Calculated properties

At the PBE level, orthorhombic Mo1 S8 Ti3 (No. 65) shows a mean density of states in a window of roughly ±0.4 eV centred on EF of 0.505 states/eV per atom.
According to r2SCAN, the (010) surface of marcasite-type FeP2 (Pnnm) (14.1 Å film) (remark: doubtful) has a mean nearest-neighbour distance of 2.208 Å, a distance between the top and bottom atomic planes of the slab of 12.85 Å and a minimum nearest-neighbour distance of 2.130 Å.
According to vdW-DF2, the rhombohedral Al5 As3 P2(11-20) surface (No. 160) (8.0 Å thick film) (remark: doubtful: it includes the strain energy of another functional's geometry) has a surface energy of 0.85 J/m^2.
At the revPBE level, a sheet of GeSb2Se4 (R3m) (1 layer) (remark: doubtful) shows an ionisation energy of 4.88 eV.
According to PBEsol, a thin (110)-oriented layer of Cd1 O1 (thickness ≈ 8 Å) has an a-axis length of 3.328 Å, a b lattice parameter of 4.707 Å and a mean nearest-neighbour distance of 2.275 Å.
According to PBEsol, Al on the Si site in willemite-II Si3N4 (sublattice concentration 1/12) has an a-axis length of 6.490 Å, an avg. dopant–NN distance (4 neighbors) of 1.860 Å and a per-atom volume change ΔV/V0 of 1.520 %.
At the PBEsol level, cubic Cu1 Ni5 O8 (No. 216) shows a heat of formation of -0.88 eV atom⁻¹.
At the PBE level, the (10-10) surface of MnNbC2 (P63/mmc) (4.9 Å film) (remark: doubtful) shows a vacuum work function of 4.60 eV.
At the PBEsol level, Ga1 Sb1 shows a volume per atom of 28.6 A^3/atom.
According to PBEsol, monoclinic Co1 Ni1 Si4 (No. 12) has a mean density of states in a window of roughly ±0.4 eV centred on EF of 0.183 states/eV per atom.
According to r2SCAN, the hexagonal Hf1 Re1 Si1(10-10) surface (No. 189) (6.0 Å thick film) has a mean nearest-neighbour distance of 2.546 Å, a distance between the top and bottom atomic planes of the slab of 4.528 Å and a minimum nearest-neighbour distance of 2.405 Å.
According to LDA, orthorhombic As1 Ga1 In2 Sb2 (No. 44) has a heat of formation of -0.13 eV atom⁻¹.
At the PBEsol level, the hexagonal Ba1 Ge3(10-11) surface (No. 194) (3.8 Å thick film) shows a CBM depth below vacuum of 3.17 eV.
At the BLYP level, a neutral Ga-site vacancy (4-fold site) in trigonal Al1 As1 Ga1 N1 (No. 156) (32-atom simulation cell) shows a mean density of states in a window of roughly ±0.4 eV centred on EF of 0.143 states/eV per atom.
According to BLYP, the (010) surface of Pd2SiGe (Pmc21) (18.5 Å film) has a vacuum work function of 3.90 eV.
According to PBE, Sn on the In site in monoclinic In1 O7 Sc1 Si2 (No. 5) (sublattice concentration 1/4) (remark: doubtful: it includes the strain energy of another functional's geometry) has an energy of substitution of 1.21 eV.